Calculated properties

- rhombohedral NiInO3 (R3c), Sn replacing Ni (Sn_{Ni}), site fraction 1/8: vdW-DF2 (remark: doubtful: it includes the strain energy of another functional's geometry) energy of substitution -1.59 eV
- trigonal In6PAs2Sb3 (P3m1), Si replacing As (Si_{As}) (site 2 of 2), site fraction 1/6: vdW-DF-cx (remark: doubtful: it includes the strain energy of another functional's geometry) energy of substitution 1.13 eV
- cubic Cu4PtTi (F-43m), Hf replacing Ti (Hf_{Ti}), site fraction 1/4: PET-OMat-S (machine-learned potential) energy of substitution -0.75 eV
- monoclinic ordered Hf0.75Zr0.25O2 (Pm), F replacing O (F_{O}) (site 2 of 8), site fraction 1/16: BEEF-vdW (remark: doubtful: it includes the strain energy of another functional's geometry) energy of substitution 1.08 eV